{"formula": "α-cristobalite SiO2(101) surface with 4.9 single silanol groups/nm²", "case": "reaction O-SiHCl2* + H2O2 → O-SiHCl(OOH)* + HCl (co-reactant's ligand exchange; following O-H* + SiHCl3 → O-SiHCl2* + HCl; the grafted Si is bonded to one O of the surface), 1.63 nm² supercell", "xc": "r2SCAN+rVV10", "remark": "charges from the smooth valence density", "Bader charge of the reacting Si atom at the transition state [e]": 2.95, "Bader charge of the reacting Cl atom at the transition state [e]": -0.71}